* Y4PNS2 in P2/m: DFT (r2SCAN) average P-site bond length (6 nearest neighbors) 2.697 angstrom